Simulation summary

* Au2S (Pn-3m, no. 224), at 1 GPa: HSE06 calculated minimum vertical band gap 2.941 eV
* 2H-WTe2: OFR2 calculated minimum vertical band gap 0.992 eV